Computed values

Formula & Method & E − E(C2/c) [meV per atom] \\
\hline
high quartz (silica) & MACE-MPA-0+D3(BJ) (machine-learned potential) & 3.97 \\